Computed values

| crystal | space group | system | functional | result |
|---|---|---|---|---|
| ZrS2 (zirconium disulfide) | P63mc | uniaxial strain ∥ [0001]: +3.6% | HSE06+D3 | calculated E_g (direct) 2.584 eV; energy relative to the unstrained structure 1.299 meV per atom; σ (uniaxial, tension positive) 0.578 GPa |
| tetragonal zircon bismuth vanadate | - | uniaxial strain ∥ [100]: +0.8% | GLLB-SC | calculated E_g (direct) 4.000 eV |